LC-ωPBE-D3(BJ)/SMD//B3LYP-D4 predicts that the aqueous cleavage of the Hf-N bond of Hf(NH2)3-NHHf(NH2)3 (a cluster model of a nitrogen-rich nitride of Hf) by F⁻ (3 further explicit waters, etchant at 1 mol/L, a path on which the metal first binds the new group) (remark: this method missed its lab check; includes the metal's uptake of water; the metal may hold too few waters; forms with a further bridge, which can be much lower, were left out) has a relative Gibbs energy of intermediate 1 (bond intact, new group other than H2O on the metal center, 25 °C, separated reactants = 0) of -337.1 kJ/mol, a free energy of the hydrogen-transfer transition state TS2 with respect to the isolated reactants at 25 °C of -311.8 kJ/mol, a Gibbs free energy of the second intermediate (bond intact, new non-water ligand on the metal) relative to the separated reactants at 25 °C of -319.2 kJ/mol and a ΔG‡ for Hf-N bond cleavage via TS3 measured from the separated reactants at 25 °C of -279.8 kJ/mol. LC-ωPBE-D3(BJ)/SMD//B3LYP-D4 gives the wet-etch step in which aqueous HF<sub>2</sub>⁻ breaks the Si-O bond of the SiO<sub>2</sub> cluster model SiF<sub>3</sub>-OSi(OH)F<sub>2</sub> (associative pathway, 3 additional explicit waters, etchant concentration 1 mol/L) (remark: this method missed its lab check) a ΔG(INT1, adduct) at 25 °C relative to separated reactants of -42.7 kJ/mol. ωB97M-V/C-PCM//B3LYP-D4 predicts that the aqueous cleavage of the Si-C bond of SiF3-C6H5 (a cluster model of a low-k film, as made or after a plasma) by F⁻ (3 further explicit waters, etchant at 1 mol/L, associative path) (remark: this method missed its lab check) has a ΔG(INT1, adduct) at 25 °C relative to separated reactants of -20.9 kJ/mol, a Gibbs free energy of TS2 (Si–O bond formation) relative to the separated reactants at 25 °C of -4.1 kJ/mol, a ΔG of the second intermediate vs. separated reactants (adduct, 25 °C) of -7.0 kJ/mol, a Gibbs free energy of TS3 relative to separated reactants, Si-C cleavage with H transfer, at 25 °C of 91.2 kJ/mol and a ΔG(separated reactants → product complex) at 25 °C of -119.2 kJ/mol. LC-ωPBE-D3(BJ)/SMD//B3LYP-D4 gives breaking of the Si-Si bond in SiF<sub>3</sub>-SiH<sub>2</sub>PH<sub>2</sub> by HF<sub>2</sub>⁻ in water (P-doped silicon modelled as a cluster) (associative pathway, 3 additional explicit waters, etchant concentration 1 mol/L) (remark: this method missed its lab check) a ΔG(INT1, adduct) at 25 °C relative to separated reactants of -14.0 kJ/mol, a ΔG(separated reactants → TS2) for Si–F bond formation with transfer of H at 25 °C of 10.2 kJ/mol, a ΔG of the second intermediate vs. separated reactants (adduct, 25 °C) of -1.0 kJ/mol, a ΔG<sub>rel</sub>(TS3) vs. separated reactants, Si-Si dissociation, 25 °C of 60.3 kJ/mol, a relative Gibbs energy of IM3 at 25 °C (bond broken, new group bound to the center, separated reactants = 0) of 42.8 kJ/mol and a ΔG(separated reactants → product complex) at 25 °C of -135.2 kJ/mol.